Calculated properties

| formula | system | theory | remark | result |
|---|---|---|---|---|
| Pca2_1 ZrO2 (101) slab in vacuum (8 cation layers) | c as polar axis, N and F replacing O on the (+) and (−) surfaces respectively, 1 each per 37 Å² cell | PBEsol on r²SCAN+rVV10 geometries | not checked against measurements | surface energy (mean of both faces, relative to the crystal and free HF and NH3 and H2O at 0 K) 1.67 J m-2; energy relative to the bulk monoclinic (P21/c) phase and free HF and NH3 and H2O at 0 K 535.1 meV per cation; E_rel of the parent crystal (reference: bulk monoclinic P21/c) 52.3 meV per cation; energy change from the bare film (per pair of charges put on the faces, taking up HF and NH3 and giving off H2O, negative if favorable) -0.531 eV; vacuum level of the positively polarized surface relative to the negatively polarized surface -0.92 eV |
| Pca2_1 HfO2 (101) slab in vacuum (8 cation layers) | P along [001], double-sided H2O adsorption (3 per face) with 1 H⁺ removed at P+ and re-adsorbed at P−, all per 36 Å² cell | one-shot HSE06 on r²SCAN+rVV10 orbitals and geometries | not checked against measurements | surface energy (mean of both faces, relative to the crystal and free H2O at 0 K) -0.07 J m-2; E − E_ref (ref.: bulk monoclinic P21/c with isolated H2O at 0 K) 53.2 meV per cation; E_rel of the parent crystal (reference: bulk monoclinic P21/c) 71.9 meV per cation; H2O uptake energy per cell with respect to the clean slab (negative values favor uptake) -9.073 eV |